Task: estimate the mBJ result for B4P2AsSb in R3m.
Answer: theoretical lowest direct band-gap energy E_dir 2.069 eV

Task: estimate the HSEsol result for InGaAl2N4 in Pm.
Answer: theoretical lowest direct band-gap energy E_dir 2.855 eV